| Compound | Symmetry | Case | Theory | Remark | Result | measured |
|---|---|---|---|---|---|---|
| YRu2Si2 | I4/mmm, No. 139 | - | PET-OMat-S (machine-learned potential) | - | lowest zone-centre optic mode frequency (negative when imaginary) 135.3 cm-1 | - |
| SrZrSe3 (strontium zirconium selenide) | P63/mmc, No. 194 | - | PET-OMAD-S (machine-learned potential) | - | volume 26 Å3/atom | - |
| CuSe (copper monoselenide) | P4/nmm, No. 129 | +2.4% biaxial strain in the (001) plane, other dimensions held | PBE+D3 | - | electronic density of states near the Fermi level (within about 0.2 eV) 0.760 states/eV per atom; strain energy E_s 6.780 meV/atom; mean in-plane stress σ_∥ (positive = tensile) 2.270 GPa | - |
| LuS | P63/mmc | - | revPBE | - | electronic density of states near the Fermi level (within about 0.2 eV) 0.578 states/eV per atom; mean magnitude of the group velocity on the Fermi surface 4.688 10⁵ m/s | - |
| RuCoPdSi6 | I4mm, No. 107 | - | AM05 | - | electronic density of states near the Fermi level (within about 0.2 eV) 0.409 states/eV per atom | - |
| HfTiO4 | I-4m2 | at 15 GPa | DFT-PBE | - | lowest zone-centre optic mode frequency (negative when imaginary) 53.54 cm-1; mean electronic dielectric constant ε_∞ 5.367; isotropically averaged refractive index n(λ → ∞) 2.317; linear birefringence (e-ray index minus o-ray index) -0.164 | HfTiO4 (orthorhombic, Pbcn): refractive index 2.2 (film, at 550 nm, annealed, XPS Hf:Ti 0.38:0.62) |
| AuCuSn2 | P3m1, No. 156 | -3.6% biaxial strain in the (0001) plane | optB88-vdW | - | electronic density of states near the Fermi level (within about 0.4 eV) 0.352 states/eV per atom; mean in-plane stress σ_∥ (positive = tensile) -4.683 GPa | - |
| AuLi5Cl6 | R3, No. 146 | - | DFT-PBE | doubtful | directionally averaged hole effective mass (harmonic mean) 2.471 m0 | - |
| Ba2LaTaO6 | R-3 | - | r2SCAN+rVV10 | - | E_form -3.4 eV atom⁻¹ | - |
| PbZnSnSe4 | I-4 | +1% uniaxial strain along [001] | HSE06@PBE | - | calculated bandgap energy 1.2 eV | - |
| Bi2InGaO6 | P-6m2, No. 187 | - | GW (G₀W₀@PBE) | - | calculated E_g (direct) 2.723 eV | - |
| Ta2Co3P | P63/mmc | - | DFT-PBE | - | largest local magnetic moment (spin contribution) 0.000 μ_B | - |
| TaNbC2 | P4/mmm, No. 123 | - | DFT-r2SCAN | - | electronic density of states near the Fermi level (within about 0.2 eV) 0.321 states/eV per atom; mean magnitude of the group velocity on the Fermi surface 9.045 10⁵ m/s | - |
| In6P5As | P3m1, No. 156 | - | PET-OMat-S (machine-learned potential) | - | E_form -0.2 eV atom⁻¹ | - |
| NaCuTe | P4/nmm | - | DFT (LDA) | - | conduction-band effective mass 0.10 m0 | - |
| Al2PBi | P3m1, No. 156 | +2.4% biaxial strain in the (11-20) plane | DFT-PBEsol | - | unit-cell parameter a 4.219 Å; lattice constant c 21.07 Å; density ρ 4.602 g cm⁻³; nearest-neighbor distance averaged over all atoms 2.506 Å; shortest P–X distance (X in the first shell) 2.395 Å; d_max from P to its first coordination shell 2.543 Å | - |
| YGaS2H2 | Pmm2, No. 25 | - | DFT-PBEsol | - | electronic density of states near the Fermi level (within about 0.2 eV) 0.360 states/eV per atom | - |
| K3NaCo2F8 | P-3m1 | - | PBE+U | - | magnetic moment 0.4 μ_B/atom | - |
| L10 NiCu | P4/mmm, No. 123 | - | PET-OMat-S (machine-learned potential) | - | volume 11 Å3/atom | - |
| CdZnO2 | R3m, No. 160 | +0.5% biaxial strain in the (11-20) plane | PBE+D4 | - | calculated bandgap energy 0.0 eV | - |
| TeBr2 | P42/mnm | at 2 GPa | r2SCAN+D3(BJ) | - | calculated bandgap energy 0.8 eV | - |
| Ga4As3F3 | C2, No. 5 | - | DFT-PBE | - | average distance from the As site to its 4 nearest neighbors 2.512 Å | - |
| SnGeS4 | P3m1, No. 156 | - | r2SCAN+D3(BJ) | - | conduction-band effective mass 0.40 m0 | - |
| MgCd3O4 | P3m1, No. 156 | - | MACE-MPA-0 (machine-learned potential) | - | elastic constant C44 19.75 GPa | - |
| WRe3S4Te4 | R3m, No. 160 | - | PET-MAD-S 1.6 (machine-learned potential) | - | volume 22 Å3/atom | - |
| Al4NPSb2 | R3m, No. 160 | - | DFT-PBEsol | - | electronic density of states near the Fermi level (within about 0.2 eV) 0.186 states/eV per atom | - |
| Rh3Co7 | P3m1, No. 156 | +1% biaxial strain in the (0001) plane | PET-OMat-S (machine-learned potential) | - | volume 12 Å3/atom | - |
| HfCd | P4/nmm, No. 129 | - | DFT (LDA) | - | electronic density of states near the Fermi level (within about 0.2 eV) 0.577 states/eV per atom; mean magnitude of the group velocity on the Fermi surface 4.491 10⁵ m/s | - |
| Al4As3Sb | R3m, No. 160 | at 8 GPa | DFT (LDA) | - | calculated bandgap energy 0.4 eV | - |
| ZrCl4 (zirconium(IV) chloride) | P2/c, No. 13 | -1.5% uniaxial strain along [010] | DFT (LDA) | doubtful | directionally averaged hole effective mass (harmonic mean) 1.710 m0 | - |
| GaAlBi2 | P-4m2, No. 115 | - | DFT-PBEsol | - | volume 32 Å3/atom | - |
| CuSbF2Cl2 | P4mm, No. 99 | - | LAK | - | electronic density of states near the Fermi level (within about 0.2 eV) 0.109 states/eV per atom | - |